MoOCl2 (C2/m): theory against experiment

Density
- calculated, r2SCAN+rVV10: 4.01 g/cm³
- measured: 3.9 g/cm³ (monoclinic)

Formation energy
- calculated, DFT (PBEsol): -1.419 eV/atom
- calculated, revPBE+D3: -1.306 eV/atom
- calculated, PBE+U: -1.464 eV/atom
- calculated, DFT (PBE): -1.362 eV/atom
- calculated, PBE0: -1.347 eV/atom
- calculated, DFT (r2SCAN): -1.521 eV/atom
- calculated, r2SCAN+rVV10: -1.57 eV/atom
- calculated, hybrid DFT (HSE06): -1.347 eV/atom
- calculated, DFT-LDA: -1.627 eV/atom
- calculated, r2SCAN+D3: -1.541 eV/atom
- calculated, r2SCAN+U+rVV10: -1.442 eV/atom
- calculated, HSE06+D3: -1.341 eV/atom
- calculated, r2SCAN+D4: -1.561 eV/atom
- calculated, PBE+D3: -1.392 eV/atom
- measured: -126 kcal/mol, or -1.37 eV/atom (formation enthalpy, 298 K)